1. PbCdSSe (space group R3m), at 2 GPa: DFT-PBEsol hole effective mass (harmonic mean over directions) 0.409 m₀
2. MgZnO2 (space group Cm), +2% biaxial strain in the (100) plane, other dimensions held: DFT (r2SCAN) hole effective mass (harmonic mean over directions) 1.165 m₀, energy relative to the unstrained structure 9.145 meV per atom, average in-plane stress (tensile positive) 5.923 GPa
3. ordered Sn0.25Si0.75 (space group P3, no. 143): mBJ hole effective mass (harmonic mean over directions) 0.232 m₀
4. ordered AlP0.25Sb0.75 (space group Pmm2, no. 25), under biaxial strain of +2% in the (001) plane: DFT (r2SCAN) (remark: doubtful) hole effective mass (harmonic mean over directions) 0.233 m₀
5. anosovite-type tantalum(V) nitride, under biaxial strain of -3% in the (001) plane: DFT-PBEsol hole effective mass (harmonic mean over directions) 0.501 m₀, energy relative to the unstrained structure 38.36 meV per atom, average in-plane stress (tensile positive) -16.24 GPa
6. BiGaO3 (space group C2/m): DFT-PBE hole effective mass (harmonic mean over directions) 0.739 m₀
7. MnO (space group R-3m), -0.5% biaxial strain in the (0001) plane: DFT (r2SCAN) hole effective mass (harmonic mean over directions) 0.829 m₀, largest atomic spin magnetic moment 4.423 Bohr magnetons; vs experiment: unstrained MnO (NaCl type, rhombohedrally distorted, R-3m): ordered moment 4.7 μB (for Mn)
8. cubic perovskite lanthanum aluminate: SCAN (remark: doubtful) hole effective mass (harmonic mean over directions) 0.915 m₀
9. Na2Bi2O3Se (space group Imm2): DFT-PBE hole effective mass (harmonic mean over directions) 1.000 m₀
10. ordered Sn0.5GeSi1.5N4 (space group Pm, no. 6): SCAN hole effective mass (harmonic mean over directions) 1.381 m₀
11. Y2InGaO6 (space group P-6m2), +2% uniaxial strain along [11-20]: DFT-PBEsol hole effective mass (harmonic mean over directions) 1.136 m₀, energy relative to the unstrained structure 2.422 meV per atom, stress along the uniaxial loading direction (positive for tension) 2.930 GPa
12. SnTiBa2O6 (space group P4/mmm, no. 123), under biaxial strain of -1% in the (110) plane: SCAN hole effective mass (harmonic mean over directions) 1.168 m₀
13. ordered Ge0.2Si0.8 (space group R3m, no. 160): SCAN hole effective mass (harmonic mean over directions) 0.202 m₀
14. vacancy-ordered double perovskite cesium hexachlorostannate, under biaxial strain of -1.2% in the (001) plane: GLLB-SC (remark: doubtful) hole effective mass (harmonic mean over directions) 2.096 m₀
15. ordered In0.75Ga0.25Se0.75S0.25, ultrathin sheet, ε_biax = -1.2% in plane: revPBE+D3(BJ) hole effective mass (harmonic mean over directions) 0.300 m₀
16. PbCdSTe (space group R3m): DFT-PBE hole effective mass (harmonic mean over directions) 0.435 m₀, GH 16.12 GPa, isotropic Young's modulus in the Voigt–Reuss–Hill (VRH) scheme 42.88 GPa, elastic stiffness coefficient c11 75.33 GPa, elastic stiffness coefficient c12 37.00 GPa
17. α-Si3N4 (space group P31c), +3% biaxial strain in the (11-20) plane: DFT-PBE (remark: doubtful) hole effective mass (harmonic mean over directions) 1.512 m₀
18. ordered Mg1.5Zn0.5SnO4 (space group R-3m, no. 166), +1.6% strain applied along the [0001] axis: DFT-PBEsol (remark: doubtful) hole effective mass (harmonic mean over directions) 1.886 m₀
19. Al2SeS, sheet, on the lattice of Ga2SeS: DFT (r2SCAN) hole effective mass (harmonic mean over directions) 2.359 m₀
20. YCuSe2 (space group P21/c), +3% biaxial strain in the (100) plane: DFT (LDA) hole effective mass (harmonic mean over directions) 0.265 m₀
21. gadolinium oxyselenide (Gd2O2Se) (space group P-3m1, no. 164): DFT-PBE hole effective mass (harmonic mean over directions) 0.650 m₀, largest atomic spin magnetic moment 6.770 Bohr magnetons
22. zinc blende silicon carbide, under biaxial strain of +3% in the (111) plane: GFN1-xTB (tight binding) hole effective mass (harmonic mean over directions) 0.757 m₀, energy relative to the unstrained structure 29.43 meV per atom, average in-plane stress (tensile positive) 13.26 GPa; vs experiment: unstrained SiC (3C, F-43m): hole mass 0.45 m_e
23. ZrCs2BrI5 (space group I4mm, no. 107): r2SCAN+D3(BJ)-ATM (remark: doubtful) hole effective mass (harmonic mean over directions) 0.803 m₀
24. ordered Hg0.5Zn0.5S (space group P3m1, no. 156): TASK hole effective mass (harmonic mean over directions) 0.452 m₀